Simulation summary

When Ruddlesden–Popper Ba3Zr2O7 is calculated with a calculation of effective masses (r²SCAN on HSE06's structure, without spin-orbit coupling), the m*e along the lightest axis is 0.38 mₑ, the electron density-of-states effective mass is 1.12 mₑ, the vertical energy gap from the conduction band edge to the next band up is 0.17 eV, the minimum CB to CB+1 separation ΔE_min around the CBM is 0.12 eV, the energy separation between the CBM and the opposite-spin conduction band edge is 0.00 eV and the mean hole effective mass mh* is 3.73 mₑ.
When BaSb2O6 (P-31m) is calculated with r²SCAN, the m*e along the lightest axis is 0.40 mₑ, the largest principal value of the conduction-band effective mass tensor is 0.61 mₑ, the vertical energy gap from the conduction band edge to the next band up is 2.80 eV, the minimum CB to CB+1 separation ΔE_min around the CBM is 2.69 eV, the energy separation between the CBM and the opposite-spin conduction band edge is 0.00 eV and the mh* along the lightest direction is 3.24 mₑ.